First-principles data

1. clean m-HfO2(001), etch step *OH + *OH → *O + H2O(g) (H2O forming from OH and a neighbouring OH; once the site has reacted with 2 HBr), periodic surface cell, 1.06 nm² in area: r²SCAN+rVV10 (remark: not checked against measurements; the initial surface may have a lower form; the product is barely a minimum; the surface is metastable, as it has a lower form) ΔE_rxn (to adsorbed products) 1.38 eV